First-principles data

Formula & Functional & Remark & Result \\
\hline
hexagonal carbon(0001)/orthorhombic InGaN2(010) [wurtzite (10-10)] contact & r²SCAN+rVV10 with HSE06 band edges & this method failed a lab check: a barrier's change between two metals on one substrate & n-type barrier height 0.78 eV; p-type barrier height 0.81 eV \\
Er3Si5/β-Ga2O3(100) interface & r²SCAN with HSE06 band edges & this method failed its lab check; 4f levels left out & n-type barrier height 0.16 eV; p-type barrier height 4.03 eV \\
ZrSi on Si(111), with segregated Te & r2SCAN & - & interface energy per unit area 1.12 J/m^2 \\
MnNb/a-Al2O3 & r²SCAN with HSE06 band edges & a learned potential made the glass; doubtful & p-type barrier height 4.453 eV \\